First-principles data

At the PBE level, ZrNb2CN2 (space group #164) shows an energy of formation of -1.15 eV per atom.

According to PBE, CdSn4SeTe4 (space group #107) has an energy of formation of -0.30 eV per atom.

At the AM05 level, zinc tin nitride (space group #160) shows an energy of formation of 0.01 eV per atom.

According to SevenNet-0 (machine-learned potential), Co2NiSi6 (space group #139) has an energy of formation of -0.45 eV per atom.

At the LAK level, Rb2O6IBr (space group #8) (remark: doubtful: it includes the strain energy of another functional's geometry) shows an energy of formation of -1.01 eV per atom.

According to PBEsol, MnFeC2O6 (space group #148) has an energy of formation of -1.33 eV per atom.

According to SevenNet-0 (machine-learned potential), VWSi4 (space group #12) has an energy of formation of -0.43 eV per atom.

At the PBEsol level, Sn2Si3C2Ge3 (space group #160) shows an energy of formation of 0.47 eV per atom.

According to PBE, Hf2SnSiO8 (space group #6) (remark: doubtful: it includes the strain energy of another functional's geometry) has an energy of formation of -2.70 eV per atom.

According to r2SCAN, LaYTa2O8 (space group #5) has an energy of formation of -3.53 eV per atom.

At the SevenNet-0+D3(BJ) (machine-learned potential) level, SrBaZr2O6 (space group #38) shows an energy of formation of -3.33 eV per atom.

At the PBE level, LaCo2B (space group #180) shows an energy of formation of -0.20 eV per atom.

According to PBEsol, InGaAsSb (space group Pmm2) (remark: doubtful: it includes the strain energy of another functional's geometry) has an energy of formation of -0.13 eV per atom.

At the LDA level, pilsenite (Bi4Te3) (space group R-3m) shows an energy of formation of -0.16 eV per atom.

According to PBEsol, TaWCo6 (space group P-6m2) has an energy of formation of -0.21 eV per atom.

At the PBEsol level, perovskite potassium bismuthate (remark: doubtful: it includes the strain energy of another functional's geometry) shows an energy of formation of -1.14 eV per atom.

At the PBE level, WCrGe2Si2 (space group Amm2) shows an energy of formation of -0.09 eV per atom.

According to PBEsol, SrCaSn2O6 (space group #121) has an energy of formation of -2.33 eV per atom.

According to PBEsol, Ni3AgAl4 (space group Cmmm) has an energy of formation of -0.51 eV per atom.

According to r2SCAN, ordered CdSe0.5Te0.5 (space group #115) has an energy of formation of -0.64 eV per atom.

At the r2SCAN level, Co2NiAg2CuAl6 (space group #25) (remark: doubtful: it includes the strain energy of another functional's geometry) shows an energy of formation of -0.29 eV per atom.

According to LDA, indium monosulfide (space group #160) has an energy of formation of -0.60 eV per atom. When InS (Pnnm) is measured, the formation enthalpy is -138.1 kJ/mol (298.15 K).

At the PBEsol level, SrZrB4C4 (space group #83) shows an energy of formation of -0.30 eV per atom.

According to PBE+SOC, CaCdAsI (space group #25) has an energy of formation of -0.79 eV per atom.